Simulation summary

rev-vdW-DF2 gives an adlayer of atomic H on W(110) (1.14 nm² cell) a mean formation energy per adsorbate at 0.9 per nm², against H2(g) of -0.73 eV, a mean formation energy per adsorbate at 2.6 per nm², against H2(g) of -0.76 eV, a mean formation energy per adsorbate at 5.3 per nm², against H2(g) of -0.76 eV, a mean formation energy per adsorbate at 7.9 per nm², against H2(g) of -0.74 eV, a mean formation energy per adsorbate at 10.5 per nm², against H2(g) of -0.74 eV and a mean formation energy per adsorbate at 14.1 per nm², against H2(g) of -0.72 eV. RPBE gives adsorbed SiH3Cl on clean NiAl(110) (non-dissociative adsorption, θ = 1.08 nm⁻²) (remark: the same calculation in r2SCAN+rVV10 missed its lab check; partly dissociated, with a bond stretched by over 18%; at best metastable, as a reacted form is lower in r2SCAN+rVV10) an adsorption energy (negative if bound) of -0.40 eV. DFT-r2SCAN gives an In atom (bonded to 5 O; 3.90 Å from the defect) at interstitial H (charge -1; as H on metal; nearest metals Ga at 1.5 Å, Ga at 2.6 Å, Ga at 2.9 Å, In at 2.9 Å and In at 3.3 Å) in amorphous In-Ga oxide (In:Ga = 2:1) (remark: such values missed their lab check, which had only other elements; a learned potential made the glass; usually not the lowest form at this charge; includes a lasting rearrangement of the glass; the sign means little, as η is near 1) a nuclear quadrupole interaction constant C_Q(¹¹⁵In) of 247 MHz and a η (EFG) of 0.91. r2SCAN ΔSCF on r2SCAN+rVV10 geometries predicts that a Mg atom (bonded to 5 C, and to 2 O of the surface) of intact adsorbed MgCp2 on hydroxylated α-Al2O3(0001) slab carrying 15.3 bridging OH groups per square nanometer of surface (0.73 nm⁻² coverage) (remark: its lab check passed, but had no case like this; partly dissociated, with a bond stretched by over 18%; its calibration, in a metal, may not carry over) has a Mg 2p3/2 BE (vs. E_vac of the adsorbate-free surface, one-point calibration to experiment) of 55.21 eV. HSE06 on r2SCAN+rVV10 geometries gives polar orthorhombic (Pca21) ZrO2 with Sn on 6.25% of the cation sites (stress-free, one Zr30Sn2O64 SQS, homogeneous ferroelectric reversal, oxygen shifting across the cation planes via the Pbcm phase) a calculated bandgap (at the transition state) of 5.4 eV. r2SCAN-D4//PBE0-D3(BJ) predicts that the gas-phase reaction SiH3Me → SiHMe + H2 has a ΔH_298K for the reaction of 250.7 kJ mol⁻¹. CCSD(T)//ωB97X-D3(BJ) gives the gas-phase dissociative electron attachment e⁻ + HfF2Cl2 → HfFCl2⁻ + F (remark: not checked against measurements) a minimum energy thermochemically required for the reaction at 0 K of 5.46 eV. harmonic transition-state theory on r2SCAN+rVV10//rev-vdW-DF2 gives (CH3)2NNH2(a) → N(CH3)2(a) + NH2(a), HfN(100), Hf/N termination (remark: the same calculation in rev-vdW-DF2 missed its lab check on barriers; the program warned about an electronic state) a log10(k1/s⁻¹), forward step, T = 200 °C of 11.1, a log10(k1/s⁻¹), forward step, T = 300 °C of 11.5, a log10(k1/s⁻¹), forward step, T = 400 °C of 11.8, a log10 of the reverse reaction rate per site in s⁻¹ at unit coverages and 300 °C of -16.5 and a common logarithm of the reaction probability per molecule striking the surface from the gas at 300 °C of 0.0. B3LYP-D4/C-PCM with 12 explicit outer waters gives the water-solvated [Ti(C2H4NO2)(OH)3(H2O)] complex (octahedral, singlet, ligand bound by 1 amine N and 1 carboxyl O; ligand, in any protonation state: glycinate) a mean length of the Ti–O bonds to the ligand's carboxyl donors of 2.061 angstrom, an average bond distance between Ti and the amine N of the ligand of 2.261 angstrom, an average Ti–O(hydroxide) bond length of 1.839 angstrom, a ⟨r(Ti–OH2)⟩ of 2.284 angstrom, a number of solute–outer water hydrogen bonds with the solute as donor of 6 and a count of accepted hydrogen bonds from outer-sphere water of 5. HSE06 on r2SCAN geometries gives an O atom (bonded to 1 In and 2 Zn; 3.71 Å from the defect) at an O vacancy holding two H (charge 0; as two H on metals; the missing O was bonded to 2 In, 1 Ga and 1 Zn; nearest metals Zn at 2.0 Å, Ga at 2.4 Å, In at 2.5 Å, In at 2.5 Å and Ga at 3.3 Å) in InGaZnO4 (amorphous, low density, 4.75 g/cm³) (remark: such values missed their lab check; a learned potential made the glass) an oxygen-17 quadrupolar coupling C_Q of 4.56 MHz. ωB97M-V//ωB97X-D3(BJ) predicts that gaseous AlH2(vinyl) (name: dihydrido(vinyl)aluminium) (remark: not checked against measurements) has a first vertical ionization energy of 10.38 eV, an IP_ad of 9.31 eV, an EA_ad of 0.20 eV and a vertical detachment energy of the anion of 0.78 eV. CCSD(T) with measured sublimation enthalpies predicts that Mo(CH2CHCHCH2)3(g) + 12 HCOOH(g) → Mo(s) + 24 CO(g) + 21 H2(g) has a reaction enthalpy at 298 K of 15.30 eV. transition-state theory on rev-vdW-DF2//r2SCAN+rVV10 predicts that the etch step (*Si)2GeCl2 + Cl2(g) → (*Si)GeCl3 + *SiCl (Cl2 breaking the Ge-Si back bond; once the site has reacted with 1 Cl2) on Si0.5Ge0.5(100)-(2×1), with one Cl on each dimer atom (at a site where one Ge atom starts bonded to Cl at 2.14, Cl at 2.24, Si at 2.37, Si at 2.46 Å, 1.22 nm² cell) (remark: r2SCAN+rVV10 missed its lab check on barriers; a lower path may exist; includes the strain of a crowded layer; one random arrangement of the alloy) has a log10 of the rate of passing over the activation barrier in s⁻¹ per available site, gas reactant at 1 Torr, 25 °C of -4.0, a log10 of the rate of passing over the activation barrier in s⁻¹ per available site, gas reactant at 1 Torr, 250 °C of -1.3, a log10 of the rate of passing over the activation barrier in s⁻¹ per available site, gas reactant at 1 Torr, 600 °C of 0.2, a log10 of the unimolecular rate constant in s⁻¹ at 25 °C, adsorbed state to transition state of 2.9 and a log10 of the unimolecular rate constant in s⁻¹ at 250 °C, adsorbed state to transition state of 6.6. ωB97M-V//ωB97X-D3(BJ) predicts that the gas-phase DEA reaction FNO + e⁻ → NF⁻ + O (remark: not checked against measurements) has a minimum energy thermochemically required for the reaction at 0 K of 5.53 eV. DFT-r2SCAN gives the migration of a substitutional Sb impurity atom into a neighboring V_Cu in cubic Cu [Fm-3m] (jump vector (0, 0.5, 0.5) in fractional coordinates, jump length 2.53 Å) (remark: not checked against measurements) a saddle-point energy relative to the initial state of 0.52 eV. DFT-r2SCAN gives Fe on Hf's site in HfSiO4 [I41/amd] (remark: this charge state isn't settled) a nearest-neighbour Fe–O distance, charge state -2 of 2.12 angstrom and an off-center displacement of Fe (charge state -2) of 0.16 angstrom.